{"compound": "Er₂Pd₃In", "space_group": "No. 164", "method": "r2SCAN", "shear modulus [GPa]": 29, "modulus of elasticity in tension [GPa]": 79}
{"compound": "Fe₈Pt", "space_group": "No. 139", "method": "r2SCAN", "shear modulus [GPa]": 72, "modulus of elasticity in tension [GPa]": 192}
{"compound": "Pt5HgP", "space_group": "P4/mmm", "method": "r2SCAN", "shear modulus [GPa]": 57, "modulus of elasticity in tension [GPa]": 158}
{"compound": "MnPt₂", "space_group": "No. 141", "method": "r2SCAN", "shear modulus [GPa]": 89, "modulus of elasticity in tension [GPa]": 234}
{"compound": "anti-CdI2-type Ta₂C", "method": "PBEsol", "shear modulus [GPa]": 147, "modulus of elasticity in tension [GPa]": 374}
{"compound": "CaPt₄Ga₂", "space_group": "No. 136", "method": "r2SCAN", "shear modulus [GPa]": 52, "modulus of elasticity in tension [GPa]": 142}
{"compound": "BeCdSi₂P₄", "space_group": "No. 82", "method": "r2SCAN+rVV10", "shear modulus [GPa]": 56, "modulus of elasticity in tension [GPa]": 139}
{"compound": "MgB₂O₄", "space_group": "No. 60", "method": "r2SCAN", "shear modulus [GPa]": 25, "modulus of elasticity in tension [GPa]": 67}
{"compound": "Li₂SnS₃", "space_group": "No. 15", "method": "r2SCAN+rVV10", "shear modulus [GPa]": 36, "modulus of elasticity in tension [GPa]": 86}
{"compound": "K2NiF4-type Ba₂PbO₄", "method": "r2SCAN+rVV10", "shear modulus [GPa]": 49, "modulus of elasticity in tension [GPa]": 126}
{"compound": "α-PdBi₂", "space_group": "No. 12", "method": "PBEsol", "shear modulus [GPa]": 22, "modulus of elasticity in tension [GPa]": 59}
{"compound": "CaB₅O₇F₃", "space_group": "No. 36", "method": "r2SCAN", "shear modulus [GPa]": 41, "modulus of elasticity in tension [GPa]": 96}
{"compound": "Bi2I4O13", "space_group": "P212121", "method": "r2SCAN+rVV10", "shear modulus [GPa]": 26, "modulus of elasticity in tension [GPa]": 65}
{"compound": "Rh2NbIn", "space_group": "I4/mmm", "method": "r2SCAN+rVV10", "shear modulus [GPa]": 76, "modulus of elasticity in tension [GPa]": 205}
{"compound": "CrB-type ThRu", "method": "r2SCAN", "shear modulus [GPa]": 32, "modulus of elasticity in tension [GPa]": 89}
{"compound": "Th₄As₃S", "space_group": "No. 13", "method": "r2SCAN", "shear modulus [GPa]": 48, "modulus of elasticity in tension [GPa]": 125}
{"compound": "Ba₈AuBi₅", "space_group": "No. 82", "method": "r2SCAN+rVV10", "shear modulus [GPa]": 15, "modulus of elasticity in tension [GPa]": 39}
{"compound": "Sc5NbN6", "space_group": "C2/m", "method": "r2SCAN", "shear modulus [GPa]": 178, "modulus of elasticity in tension [GPa]": 425}
{"compound": "LaZnGa", "space_group": "No. 194", "method": "r2SCAN+rVV10", "shear modulus [GPa]": 48, "modulus of elasticity in tension [GPa]": 117}
{"compound": "Zr4SiC3", "space_group": "P63/mmc", "method": "r2SCAN", "shear modulus [GPa]": 134, "modulus of elasticity in tension [GPa]": 323}
{"compound": "Mg₃VO₄", "space_group": "No. 13", "method": "r2SCAN+U", "shear modulus [GPa]": 127, "modulus of elasticity in tension [GPa]": 306}
{"compound": "V3PdCu", "space_group": "I4mm", "method": "r2SCAN", "shear modulus [GPa]": 56, "modulus of elasticity in tension [GPa]": 151}
{"compound": "ScPdIn₂", "space_group": "No. 139", "method": "r2SCAN", "shear modulus [GPa]": 28, "modulus of elasticity in tension [GPa]": 75}
{"compound": "RbCuTe3", "space_group": "P21/c", "method": "r2SCAN+rVV10", "shear modulus [GPa]": 6, "modulus of elasticity in tension [GPa]": 17}
{"compound": "Ca₂HgN", "space_group": "No. 194", "method": "r2SCAN", "shear modulus [GPa]": 19, "modulus of elasticity in tension [GPa]": 49}
{"compound": "TaVGeC", "space_group": "P-3m1", "method": "r2SCAN", "shear modulus [GPa]": 104, "modulus of elasticity in tension [GPa]": 267}
{"compound": "Sr₃CaRu₂O₉", "space_group": "No. 14", "method": "r2SCAN", "shear modulus [GPa]": 67, "modulus of elasticity in tension [GPa]": 173}
{"compound": "Rb₂TeCl₄", "space_group": "No. 139", "method": "r2SCAN+rVV10", "shear modulus [GPa]": 8, "modulus of elasticity in tension [GPa]": 21}
{"compound": "Sc2MgO", "space_group": "R-3m", "method": "r2SCAN", "shear modulus [GPa]": 42, "modulus of elasticity in tension [GPa]": 108}
{"compound": "kawazulite (Bi₂Te₂Se)", "method": "r2SCAN+D4", "shear modulus [GPa]": 17, "modulus of elasticity in tension [GPa]": 42}
{"compound": "C15 Laves phase BaPd₂", "space_group": "No. 227", "method": "r2SCAN", "shear modulus [GPa]": 27, "modulus of elasticity in tension [GPa]": 72}
{"compound": "Hf₁₄ZrTaO₃₂", "space_group": "No. 1", "method": "r2SCAN", "shear modulus [GPa]": 101, "modulus of elasticity in tension [GPa]": 263}